Simulation summary

* orthorhombic FeNb₂Ta₃ in Cmmm, #65, spin polarization neglected: PBEsol N(E) within ~0.4 eV of EF 0.944 states/eV per atom, ΔE relative to the FM-initialized calculation 2.63 meV per Fe atom